First-principles data

- BaCl2, film, in (10-10) orientation,, about 14 Å thick, with I for the outermost Cl: HSE06@PBE ionisation energy 7.07 eV
- AlIn3P4 (P-43m): CHGNet 0.3.0 (machine-learned potential) shear sound speed (polycrystalline) 1.352 km/s, elastic-constant Debye temperature T_D 157.2 K